Relaxed structures from a DFT study of these cases:
- C on O's site with added F near the interface of amorphous SiO2 on amorphous InGaZnO4 (model 2)
- C on O's site near the interface of amorphous SiO2 on amorphous InGaZnO4 (model 2)

They can include metastable forms and reference structures, such as a clean host or a free molecule. Learned potentials proposed many of the starting structures, and made any amorphous part.

A periodic cell (Ga20In20O150Si35Zn20), relaxed in r2SCAN:
245
Lattice="11 0 0 0 11 0 0 0 26.7144" pbc="T T T"
O 6.905 1.25 0.012
In 0.102 9.058 0.04
Zn 8.973 1.011 0.087
O 3.584 9.186 0.127
O 7.126 3.77 0.418
Zn 10.572 3.421 0.556
O 6.77 6.854 0.692
Zn 5.861 0.033 0.973
O 6.814 9.377 1.014
O 9.824 10.533 0.999
Ga 2.574 10.667 1.082
Zn 2.784 7.689 1.229
O 9.966 7.756 1.285
O 9.346 2.27 1.591
Zn 2.262 2.835 1.668
O 4.108 6.417 1.707
O 1.53 9.316 1.822
O 4.25 0.089 1.884
O 0.795 4.239 1.886
O 8.958 5.14 1.873
Zn 0.022 6.265 1.895
O 1.631 1.058 1.99
In 8.679 9.135 2.15
Zn 10.404 0.861 2.491
In 7.795 3.31 2.491
In 5.845 6.824 2.608
O 3.632 3.549 2.738
O 1.647 6.93 2.809
In 3.044 5.445 3.291
O 6.524 1.936 3.409
O 7.702 7.611 3.408
O 8.771 10.711 3.523
O 6.739 5.112 3.57
Ga 8.572 5.815 3.582
Ga 1.65 8.646 3.597
Ga 4.508 10.484 3.617
In 0.07 3.9 3.863
O 3.532 8.962 3.896
Zn 1.813 0.983 3.963
Zn 4.777 2.646 3.953
O 10.338 6.13 3.993
O 0.123 1.825 4.13
O 6.181 10.148 4.238
O 9.017 3.823 4.262
O 3.695 0.945 4.495
O 4.561 6.543 4.485
Ga 7.264 0.666 4.597
O 0.903 10.167 4.552
O 1.78 4.613 4.869
Zn 7.414 8.611 5.076
Zn 9.974 10.607 5.079
Ga 5.875 5.316 5.307
O 1.721 7.808 5.382
Ga 3.586 7.92 5.534
O 4.583 3.958 5.577
O 9.618 8.642 5.709
O 8.727 0.978 5.78
In 10.899 6.935 5.839
O 6.808 6.806 6.107
O 6.206 1.29 6.222
Ga 2.827 4.003 6.25
In 9.086 3.048 6.272
O 7.226 4.304 6.313
Ga 1.512 10.178 6.366
In 4.282 0.717 6.552
O 3.406 9.76 6.582
O 9.767 5.394 6.795
O 7.25 9.423 6.824
O 2.799 2.296 6.976
O 0 2.976 7.147
O 4.178 7.148 7.093
Ga 1.005 1.434 7.335
Zn 6.349 2.925 7.334
Ga 7.956 5.835 7.264
Zn 6.004 8.063 7.524
Ga 9 8.87 7.483
Zn 7.788 0.374 7.6
O 2.192 5.019 7.702
O 0.365 7.979 7.894
O 1.251 9.147 7.907
Zn 0.22 4.673 8.107
O 9.594 10.422 8.149
O 8.166 2.429 8.173
Ga 3.281 6.302 8.433
O 8.473 7.353 8.37
O 4.251 0.501 8.616
O 5.346 3.089 8.918
In 3.432 9.539 8.937
Zn 3.231 2.246 9.027
O 7.276 5.227 8.951
O 1.452 1.388 9.136
O 5.231 8.498 9.19
O 7.142 10.877 9.404
O 10.666 5.908 9.522
O 2.461 7.441 9.705
Ga 0.578 7.472 9.721
O 4.372 5.782 9.804
Ga 5.778 4.602 9.903
Ga 8.763 5.956 9.896
Ga 8.524 2.675 9.976
Zn 9.193 10.65 10.004
In 5.547 1.177 10.179
O 9.81 1.453 10.38
Ga 0.546 1.877 10.634
In 6.692 9.021 10.558
O 9.033 4.269 10.748
O 10.953 8.876 10.707
O 3.808 2.489 10.845
O 3.201 10.224 10.859
O 1.048 3.601 11.083
O 7.223 2.083 11.214
O 8.085 7.137 11.152
Ga 3.813 6.968 11.271
Ga 2.806 3.695 11.713
O 6.021 4.75 11.718
O 8.432 9.797 11.656
O 5.708 10.646 11.651
In 1.438 9.938 11.78
Zn 10.556 4.595 11.944
O 5.413 7.818 11.969
O 0.867 0.935 12.181
O 3.089 5.501 12.218
In 9.636 8.147 12.325
O 10.869 6.43 12.382
O 2.802 8.113 12.434
In 7.38 0.379 12.69
Zn 6.938 3.374 12.708
In 6.859 6.357 12.772
In 4.285 9.662 12.869
Zn 1.425 7.001 13.245
O 2.722 3.277 13.511
O 0.344 8.966 13.492
O 6.191 1.935 13.733
O 10.387 3.481 13.705
O 8.065 4.696 13.675
O 2.466 10.453 13.836
O 8.968 0.679 13.908
In 0.974 2.076 13.902
O 8.282 7.524 13.889
In 3.526 5.031 14.248
O 5.642 10.5 14.31
O 5.35 6.157 14.388
Si 1.186 9.844 14.593
Si 9.195 4.058 14.667
Si 5.612 0.999 14.929
O 0.196 0.057 15.062
O 2.176 6.459 15.077
Si 9.547 10.968 15.198
O 4.126 1.454 15.371
Si 8.218 8.082 15.409
O 9.017 9.465 15.376
O 8.38 2.975 15.549
O 4.073 8.16 15.59
Si 5.359 7.171 15.68
O 1.616 2.462 15.777
O 9.878 5.034 15.795
O 6.639 8.113 15.781
O 1.534 8.923 15.865
Si 2.574 7.71 16.059
O 6.601 1.14 16.223
Si 3.141 2.417 16.184
O 3.897 3.97 16.169
O 9.207 0.718 16.582
Si 8.024 1.811 16.601
O 8.889 7.243 16.594
O 5.175 6.173 16.945
Si 9.409 5.824 17.13
Si 4.69 4.715 17.434
O 2.623 7.414 17.631
O 3.167 2.005 17.734
O 5.934 3.833 17.892
O 8.228 5.054 17.918
O 8.038 2.398 18.102
O 10.566 6.128 18.215
O 0.742 0.81 18.402
Si 7.421 3.81 18.544
O 3.663 4.856 18.649
Si 2.001 1.799 18.815
Si 2.59 7.918 19.167
O 9.834 9.79 19.245
O 1.385 3.224 19.266
O 2.991 9.47 19.362
Si 10.842 0.057 19.536
Si 10.878 6.571 19.745
O 1.126 7.586 19.735
O 2.851 1.085 20.006
O 7.404 3.873 20.149
Si 3.825 5.478 20.142
O 3.624 7.067 20.051
O 9.937 1.155 20.335
O 9.711 7.448 20.469
Si 2.54 10.573 20.477
O 0.191 5.204 20.574
Si 9.296 9.009 20.608
O 0.945 10.461 20.578
Si 1.298 4.018 20.671
O 5.312 5.322 20.671
O 2.72 4.72 21.039
O 7.708 9.053 20.98
Si 6.522 4.516 21.338
Si 9.385 0.626 21.771
O 1.007 2.872 21.769
O 9.821 10.017 21.832
O 7.763 0.564 21.867
O 3.181 10.346 21.916
O 5.852 3.346 22.217
O 7.407 5.561 22.158
Si 7.256 10.036 22.22
O 5.669 9.877 22.31
O 10.01 1.573 22.916
Si 4.383 10.602 22.939
O 4.766 1.147 23.166
Si 0.452 2.285 23.152
O 9.657 5.061 23.37
Si 8.292 5.946 23.445
O 8.852 7.471 23.371
Si 5.243 2.639 23.506
O 7.864 9.788 23.717
O 1.359 1.209 23.972
O 3.904 3.376 24.106
O 0.488 3.511 24.19
O 0.983 6.031 24.323
O 3.931 9.968 24.346
Si 8.904 8.73 24.39
Si 10.802 4.926 24.478
O 6.4 2.705 24.651
O 7.484 5.66 24.787
O 3.251 7.408 24.837
O 10.342 9.246 24.84
Si 2.124 6.388 25.416
Si 4.045 8.731 25.365
O 5.624 8.375 25.469
Si 1.157 1.267 25.596
Si 3.423 3.492 25.642
O 8.207 8.251 25.804
O 2.843 4.979 25.91
O 10.202 4.9 26.002
O 10.7 1.779 26.073
O 2.262 2.427 26.171
O 1.555 10.829 26.219
Si 6.281 2.711 26.265
O 4.685 2.988 26.567
O 1.386 7.144 26.646
Si 6.787 8.227 26.551
In 8.248 5.547 26.66
